- amorphous InGaZnO4 of low density (4.75 g/cm³), O atom (neighbours Zn at 1.86 Å (which has 4 O), Zn at 1.91 Å (4 O), In at 2.05 Å (3 O); 5.09 Å from the defect) at an O vacancy holding one H (charge 0; as H on metal; the missing O was bonded to 1 Ga and 2 Zn; nearest metals Ga at 1.7 Å, Zn at 2.8 Å, Zn at 2.8 Å, In at 3.0 Å and In at 3.6 Å): LAK on r²SCAN geometries (remark: a learned potential made the glass; this form is never the stable one in HSE06) l = 0 component of the spin population in the atom's PAW augmentation sphere 0.007 electrons, p-electron spin moment of the atom within its PAW sphere 0.058 electrons